{"formula": "Pb2HF10P", "sg": "P-1", "xc": "r2SCAN+rVV10", "remark": "has imaginary modes; without LO-TO splitting", "highest Γ-point phonon frequency [cm⁻¹]": 1473}
{"formula": "P2S7", "sg": "P21/c", "xc": "r2SCAN+rVV10", "calculated smallest direct band-gap energy E_g,dir [eV]": 2.31}
{"formula": "wurtz-kesterite ZnAg2SiS4", "xc": "r²SCAN", "position of the strongest Raman peak [cm⁻¹]": 398, "integrated intensity of the strongest Raman line as a percentage of the total": 23, "scattering efficiency per unit path length and solid angle of the strongest Raman peak [×10⁻⁹ per cm per sr]": 400, "combined scattering efficiency of all Raman-active modes [×10⁻⁹ per cm per sr]": 1700, "isotropic average of the electronic dielectric tensor": 5.81}
{"formula": "MgZnO2", "sg": "Pmc21", "xc": "r²SCAN", "mean static relative permittivity ε_s": 6.9, "mean energy ⟨ħω⟩ of the polar phonon modes [meV]": 77, "mean phonon energy [meV]": 45}
{"formula": "trigonal selenium", "case": "electrons in the conduction band", "xc": "HSE06 with spin–orbit coupling", "max. power factor/τ (T = 300 K) [×10¹⁰ W/(m K² s)]": 10, "max. power factor/τ (T = 600 K) [×10¹⁰ W/(m K² s)]": 37, "max. power factor/τ (T = 900 K) [×10¹⁰ W/(m K² s)]": 66}
{"formula": "MgMnVF6", "sg": "P42nm", "xc": "r2SCAN+U", "isochoric specific heat capacity (298 K) [kJ/(kg K)]": 0.772}
{"formula": "zinc cobalt tin oxide ZnCoSnO4", "sg": "Imma", "case": "temperature: 300 K", "xc": "r2SCAN+U", "phonon thermal conductivity (κ_ph) [W/(m K)]": 21, "isotopically pure lattice thermal conductivity [W/(m K)]": 22, "lattice thermal conductivity of a polycrystal with 100 nm grains [W/(m K)]": 8.7, "lattice heat diffusivity [mm²/s]": 7.5, "volumetric heat capacity at constant volume [MJ/(m³ K)]": 2.80, "heat-capacity-weighted anharmonic linewidth-to-frequency ratio in percent": 1.4}
{"formula": "Zr(H2PO4)(PO4)·2H2O", "sg": "P2_1", "case": "hole transport", "xc": "HSE06 with spin–orbit coupling", "remark": "The holes are so heavy that they may hop rather than move in bands, which the calculation assumes", "Seebeck coefficient at 900 K and a carrier concentration of 1e+18 cm⁻³ [uV/K]": 828, "Seebeck coefficient at 900 K and a carrier concentration of 1e+19 cm⁻³ [uV/K]": 629, "Seebeck coefficient at 900 K and a carrier concentration of 1e+20 cm⁻³ [uV/K]": 431, "Seebeck coefficient at 900 K and a carrier concentration of 1e+21 cm⁻³ [uV/K]": 232}
{"formula": "strontium iodide SrI3", "sg": "P-1", "xc": "r2SCAN+rVV10", "calculated smallest direct band-gap energy E_g,dir [eV]": 1.54, "calculated electronic band gap E_g with SOC included [eV]": 1.46}
{"formula": "intermetallic ZrCu5", "sg": "F-43m", "xc": "r²SCAN", "mean onsite force constant of the zirconium atoms [N/m]": 117, "mean onsite force constant of the copper atoms [N/m]": 125}
{"formula": "SrRuF6", "sg": "C2", "case": "at 300 K", "xc": "r²SCAN", "volumetric heat capacity at constant volume [MJ/(m³ K)]": 2.25}
{"formula": "ScAgP2S6", "sg": "P-31c", "xc": "r2SCAN+rVV10 and r2SCAN", "frequency of the strongest IR mode [cm⁻¹]": 566, "infrared intensity I_IR of the strongest IR-active phonon [km/mol]": 2015, "ΣI_IR [km/mol]": 3846, "maximum polar-mode LO frequency ω_LO [cm⁻¹]": 599}